DFT results

Within r2SCAN+rVV10, β-gallium selenide in P6₃/mmc is found to have a frequency of the lowest Γ-point optical mode of 18 cm^-1 and an ω_max(Γ) with LO–TO splitting of 310 cm^-1.
Within r2SCAN+rVV10, TlLuS₂ in R3̄m is found to have a frequency of the lowest Γ-point optical mode of 44 cm^-1, an ω_max(Γ) with LO–TO splitting of 295 cm^-1 and a mean polar phonon frequency of 82 cm^-1.
Within r2SCAN+rVV10, Mg₉Se₈I₂ in P3̄m1 is found to have a frequency of the lowest Γ-point optical mode of 18 cm^-1, an ω_max(Γ) with LO–TO splitting of 360 cm^-1 and a smallest eigenvalue of the total (electronic + ionic) static dielectric tensor of 10.58.
Within r2SCAN+rVV10, Na2AgBi in Cmcm is found to have a frequency of the lowest Γ-point optical mode of 42 cm^-1, an ω_max(Γ) with LO–TO splitting of 191 cm^-1 and a mean polar phonon frequency of 106 cm^-1.
12R-Cs₂NaAlF₆ was studied in r2SCAN+rVV10, where its frequency of the lowest Γ-point optical mode equals 61 cm^-1 and its ω_max(Γ) with LO–TO splitting equals 641 cm^-1.
K₂PtAs₂ in Cmcm was studied in r2SCAN+rVV10, where its frequency of the lowest Γ-point optical mode equals 35 cm^-1 and its ω_max(Γ) with LO–TO splitting equals 299 cm^-1.
Within r2SCAN+D4, LaO(IO₃) in Cc is found to have a frequency of the lowest Γ-point optical mode of 38 cm^-1, an ω_max(Γ) with LO–TO splitting of 812 cm^-1 and a smallest eigenvalue of the total (electronic + ionic) static dielectric tensor of 15.11.
Within PBEsol, LaPd₇B₂ in P6̄m2 is found to have a frequency of the lowest Γ-point optical mode of -24 cm^-1 and a maximum zone-center phonon frequency without the nonanalytic correction of 641 cm^-1.
Within r2SCAN+rVV10, titanium dioxide-II in Pbcn is found to have a frequency of the lowest Γ-point optical mode of 153 cm^-1 and an ω_max(Γ) with LO–TO splitting of 858 cm^-1.
Within r2SCAN+D4, LuOI in Pmmn is found to have a frequency of the lowest Γ-point optical mode of 23 cm^-1 and an ω_max(Γ) with LO–TO splitting of 538 cm^-1.
K₂AlF₅ (potassium pentafluoroaluminate) in P4/mmm was studied in r2SCAN+rVV10, where its frequency of the lowest Γ-point optical mode equals 103 cm^-1 and its ω_max(Γ) with LO–TO splitting equals 706 cm^-1.
Within r2SCAN+rVV10, tetragonal double perovskite Cs₂AgAuCl₆ is found to have a frequency of the lowest Γ-point optical mode of 46 cm^-1, an ω_max(Γ) with LO–TO splitting of 328 cm^-1 and a mean polar phonon frequency of 73 cm^-1.
Within r2SCAN+rVV10, LuY₂ScCl₆ in Cm is found to have a frequency of the lowest Γ-point optical mode of 81 cm^-1 and an ω_max(Γ) with LO–TO splitting of 288 cm^-1.
Within r2SCAN+rVV10, PbGa₂S₄ in I4 is found to have a frequency of the lowest Γ-point optical mode of 32 cm^-1 and an ω_max(Γ) with LO–TO splitting of 401 cm^-1.
YCuS₂ in P2₁/c was studied in r2SCAN+rVV10, where its frequency of the lowest Γ-point optical mode equals 65 cm^-1 and its ω_max(Γ) with LO–TO splitting equals 339 cm^-1.
Within r2SCAN+D4, ScOI (scandium oxyiodide) in P2₁/c is found to have a frequency of the lowest Γ-point optical mode of 12 cm^-1 and an ω_max(Γ) with LO–TO splitting of 597 cm^-1.
NaPF₆ (sodium hexafluorophosphate) in P6₃22 was studied in r2SCAN+rVV10, where its frequency of the lowest Γ-point optical mode equals -21 cm^-1 and its ω_max(Γ) with LO–TO splitting equals 910 cm^-1.
Within r2SCAN+rVV10, SnICl in Pmn2₁ is found to have a frequency of the lowest Γ-point optical mode of -13 cm^-1, an ω_max(Γ) with LO–TO splitting of 274 cm^-1 and a smallest eigenvalue of the total (electronic + ionic) static dielectric tensor of 13.55.
Te₂O₃F₂ in P1̄ was studied in r2SCAN+D4, where its frequency of the lowest Γ-point optical mode equals 77 cm^-1, its ω_max(Γ) with LO–TO splitting equals 798 cm^-1 and its smallest eigenvalue of the total (electronic + ionic) static dielectric tensor equals 7.58.
Within r2SCAN+rVV10, KMo₃O₉ in C2/m is found to have a frequency of the lowest Γ-point optical mode of -62 cm^-1 and a maximum zone-center phonon frequency without the nonanalytic correction of 1017 cm^-1.
Within r2SCAN+rVV10, Pb₂HgO₂I₂ in C2/m is found to have a frequency of the lowest Γ-point optical mode of 45 cm^-1, an ω_max(Γ) with LO–TO splitting of 541 cm^-1 and a smallest eigenvalue of the total (electronic + ionic) static dielectric tensor of 13.79.
Within r2SCAN+rVV10, PbHfS₃ in R3c is found to have a frequency of the lowest Γ-point optical mode of 45 cm^-1, an ω_max(Γ) with LO–TO splitting of 425 cm^-1 and a mean polar phonon frequency of 113 cm^-1.
Li₂CuAlAs₂ in Ibam was studied in r2SCAN+rVV10, where its frequency of the lowest Γ-point optical mode equals 65 cm^-1 and its ω_max(Γ) with LO–TO splitting equals 391 cm^-1.
Within r2SCAN, CaAs₉ in R3̄m is found to have a frequency of the lowest Γ-point optical mode of -180 cm^-1 and a maximum zone-center phonon frequency without the nonanalytic correction of 218 cm^-1.
Within r2SCAN+rVV10, K₂SeS₄ in C2/m is found to have a frequency of the lowest Γ-point optical mode of 68 cm^-1 and an ω_max(Γ) with LO–TO splitting of 490 cm^-1.
Within r2SCAN+rVV10, CsBi₅Te₈ in C2/m is found to have a frequency of the lowest Γ-point optical mode of 23 cm^-1 and an ω_max(Γ) with LO–TO splitting of 148 cm^-1.
LuCuTe2 in P2/m was studied in r2SCAN+rVV10, where its frequency of the lowest Γ-point optical mode equals 43 cm^-1 and its phonon ω_max equals 190 cm^-1.
Within PBEsol, BaCd2Pb2 in I4/mmm is found to have a frequency of the lowest Γ-point optical mode of 34 cm^-1, a maximum zone-center phonon frequency without the nonanalytic correction of 160 cm^-1 and a vibrational frequency of barium moving in phase with its own copies of 58 cm^-1.
NaRhTe2 in R-3m was studied in r2SCAN+rVV10, where its frequency of the lowest Γ-point optical mode equals 104 cm^-1 and its ω_max(Γ) with LO–TO splitting equals 205 cm^-1.
Within r2SCAN+rVV10, Na₂S (sodium sulfide) in R3m is found to have a frequency of the lowest Γ-point optical mode of 68 cm^-1, an ω_max(Γ) with LO–TO splitting of 310 cm^-1 and a mean polar phonon frequency of 156 cm^-1.
Within r2SCAN+D4, TeO2 in P21/c is found to have a frequency of the lowest Γ-point optical mode of 28 cm^-1, an ω_max(Γ) with LO–TO splitting of 794 cm^-1 and a smallest eigenvalue of the total (electronic + ionic) static dielectric tensor of 13.20.
Pb₂SeBr₂ in P3̄m1 was studied in r2SCAN+rVV10, where its frequency of the lowest Γ-point optical mode equals 40 cm^-1, its ω_max(Γ) with LO–TO splitting equals 157 cm^-1 and its mean polar phonon frequency equals 59 cm^-1.